Computed values

We ran r2SCAN+rVV10 on C$_{18}$H$_{15}$NO$_{2}$ in P$\bar{1}$, No. 2 and found that its energy above hull is 191 meV/atom, its cohesive energy is 5.22 eV/atom and its density is 1.42 g/cm³.
We ran r2SCAN+rVV10 on C26H26Cu2N8O8 in P-1 and found that its shear modulus is 9.3 GPa, its Young's modulus is 23.8 GPa, its Poisson ratio is 0.28, its density is 1.70 g/cm³, its hydrostatic bulk modulus is 13.0 GPa and its universal anisotropy index is 5.4.